Simulation summary

At the r²SCAN+D3(BJ) level, a freestanding sheet of monoclinic WReS$_{4}$ in C2/m (1L nanosheet) shows a calculated E$_{gap}$ of 0.0 eV.